Simulation summary

Formula & Symmetry & Case & Theory & Remark & Formation energy [eV per atom] & experimental value \\
\hline
In$_5$GaP$_6$ (indium gallium phosphide) & P3m1 & - & DFT (PBEsol) & - & -0.22 & - \\
BaSc$_2$ZrO$_6$ (barium scandium zirconium oxide) & P4/mmm & - & PW91 & doubtful: it includes the strain energy of another functional's geometry & -3.06 & - \\
HfTiN$_2$Cl$_2$ & Pmm2 & - & PBE+D3(BJ) & - & -1.76 & - \\
Sr2VO3F & P4/nmm & - & PBE+U & - & -3.16 & - \\
B2NSb & P-6m2 & - & r2SCAN meta-GGA & doubtful: it includes the strain energy of another functional's geometry & 1.62 & - \\
ZrSi$_5$C$_3$Ge$_3$ & P3m1 & - & PET-OMAD-S (machine-learned potential) & - & 0.20 & - \\
HfTaSi$_2$ (hafnium tantalum silicide) & R$\bar{3}$m & - & TPSS & doubtful: it includes the strain energy of another functional's geometry & -0.31 & - \\
Li-Rh-Cd-Pb compound Li$_4$Rh$_2$CdPb & R3m & - & MACE-MPA-0 (machine-learned potential) & - & -0.27 & - \\
MnAu$_3$B$_2$C$_2$ & P$\bar{6}$m2 & - & DFT-LDA & - & 1.00 & - \\
hexagonal HgO & - & - & DFT-LDA & - & -0.70 & formation enthalpy -90.18 kJ/mol (trigonal, 298.15 K) \\
Cd$_3$Mg$_3$S$_4$Se$_2$ & P3m1 & - & DFT (PBE) & - & -0.99 & - \\
BaSr2TiMoO8 & R3m & - & DFT (PBEsol) & - & -2.86 & - \\
B3PAsSb & P3m1 & - & PET-OMAD-S (machine-learned potential) & - & 0.06 & - \\
SiAl$_2$ & P$\bar{3}$m1 & - & DFT (PBEsol) & - & 0.12 & - \\
HfTaNbC$_3$ (hafnium tantalum niobium carbide) & P3m1 & - & r2SCAN meta-GGA & - & -0.90 & - \\
HgZnBiCl & P3m1 & - & LAK & doubtful: it includes the strain energy of another functional's geometry & -0.30 & - \\
Ag-Cu-Ni-Sn compound AgCuNiSn & F$\bar{4}$3m & - & TPSS & doubtful: it includes the strain energy of another functional's geometry & 0.11 & - \\
Ga$_2$AlSb$_3$ (gallium aluminum antimonide) & Cm & Cm site ordering & r2SCAN meta-GGA & - & -0.24 & - \\
CsCl-type RuSi & - & - & PET-OMAD-S (machine-learned potential) & - & -0.72 & RuSi (phase not stated): formation enthalpy -67 kJ/mol, or -0.347 eV/atom (298 K) \\
Ti$_2$GeSi$_3$ & C2 & - & DFT (PBEsol) & - & -0.62 & - \\
HgCl & I4/mmm & - & r²SCAN+rVV10 & - & -0.71 & formation enthalpy -264.8 kJ/mol for Hg2Cl2 (calomel, 298 K) \\
SnSi$_3$O$_8$ & C2 & - & DFT (PBE) & - & -2.41 & - \\
Mg2Gd5As6 & Pbam & - & PBE+U & - & -1.13 & - \\
NiAs-type ZrTe & P63/mmc & - & DFT (PBEsol) & - & -0.96 & - \\
BaEuNi$_4$P$_4$ (barium europium nickel phosphide) & C2/m & - & DFT (PBEsol) & - & -0.86 & - \\
V4GaS8 & F-43m & - & PET-OMat-S (machine-learned potential) & - & -0.92 & - \\
Cd6S5Se & Cm & - & RPBE & - & -0.66 & - \\
SnGe$_9$ (tin germanide) & Imm2 & - & RPBE & - & 0.02 & - \\
BiSbTe$_3$ & Cm & - & r²SCAN+D3(BJ) & - & -0.20 & - \\
CaSrRu$_2$O$_6$ (calcium strontium ruthenium oxide) & Fm$\bar{3}$m & - & vdW-DF-cx & doubtful: it includes the strain energy of another functional's geometry & -1.91 & - \\
Li$_2$VOF$_4$ & Cmcm & - & PBE+U & - & -3.05 & - \\
cubic ZrO$_2$ & Fm$\bar{3}$m & - & SevenNet-0 (machine-learned potential) & - & -3.31 & ZrO2 (phase not stated): formation enthalpy -1098.2 kJ/mol \\